Calculated properties

LiMnIrH₆ (lithium manganese iridium hydride) in No. 8; r2SCAN; largest atomic moment 4.01 μB; magnetisation 0.00 T; lead of parallel spins over the best other order -34.7 meV per magnetic atom
Cu₃Mn₄ThO₁₂ (copper manganese thorium oxide) in No. 204; r2SCAN; largest atomic moment 2.95 μB; magnetisation 0.65 T; size of the spin polarisation at Fermi level 100 %; lead of parallel spins over the best other order -88 meV per magnetic atom; vs experiment: saturation moment per atom 0.45 μB
SrCo2F6 in P-31m; r²SCAN+U (remark: the magnetic order is undecided); largest atomic moment 2.65 μB; magnetisation 0.54 T; lead of parallel spins over the best other order 0.0 meV per magnetic atom
intermetallic Fe₂Co₂Al₇ in No. 166; r2SCAN; largest atomic moment 2.06 μB; magnetisation 0.00 T; size of the spin polarisation at Fermi level 0.00 %; lead of parallel spins over the best other order -17 meV per magnetic atom
intermetallic ScCoAl in No. 38; r2SCAN (remark: the magnetic order is undecided); largest atomic moment 1.70 μB; magnetisation 0.25 T; size of the spin polarisation at Fermi level 8 %; lead of parallel spins over the best other order -0.5 meV per magnetic atom
ZnMn2O4 in I41/amd; r²SCAN+U; largest atomic moment 3.33 μB; magnetisation 0.00 T; lead of parallel spins over the best other order -44 meV per magnetic atom
MnRhGe (manganese rhodium germanide) in No. 46; r2SCAN; largest atomic moment 3.93 μB; size of the spin polarisation at Fermi level 36 %; lead of parallel spins over the best other order 51 meV per magnetic atom
Ba₂CoNi₄Si₄ (barium cobalt nickel silicide) in No. 12; r2SCAN (remark: the magnetic order is undecided); largest atomic moment 0.67 μB; magnetisation 0.03 T; size of the spin polarisation at Fermi level 13 %; lead of parallel spins over the best other order 0.0 meV per magnetic atom